Calculations on Cs2GeBrCl3 (#39) with r2SCAN meta-GGA yield a density ρ of 3.38 g/cm³, a formation energy with respect to competing phases of 27 meV/atom and a cohesive energy (E_coh) of 3.15 eV/atom.
With r2SCAN+rVV10, we obtain for K2TeI2Cl4 (#12) a density ρ of 3.35 g/cm³, a formation energy with respect to competing phases of 22 meV/atom and a cohesive energy (E_coh) of 2.67 eV/atom.
Calculations on ZrSnB2O6 (#148) with r2SCAN meta-GGA yield a density ρ of 4.48 g/cm³, a formation energy with respect to competing phases of 81 meV/atom and a cohesive energy (E_coh) of 6.46 eV/atom.
Calculations on In3Ca (#221) with r2SCAN meta-GGA yield a density ρ of 6.22 g/cm³, a formation energy with respect to competing phases of 31 meV/atom, a cohesive energy (E_coh) of 2.73 eV/atom and a total density of states (TDOS) at E_F of 0.40 per eV per atom.